Calculated properties

At the PBEsol ΔSCF on r2SCAN+rVV10 geometries level, a surface Mo atom (bonded to H and 10 Mo, and to Cl of the adsorbate; level with the adsorbate-free surface's top heavy atom) beside reacted HfCp2Cl2 (split into C10H9ClHf (on Mo), H (on Mo) and Cl (on Mo)) on clean (110) surface of molybdenum (coverage 0.89 per nm²) (remark: its lab check passed, but had no case like this; other products may be lower) shows a BE(Mo 3d5/2) relative to the Fermi edge with single-line experimental calibration of 227.72 eV and a ΔBE(Mo 3d5/2) vs. the substrate peak of -0.17 eV.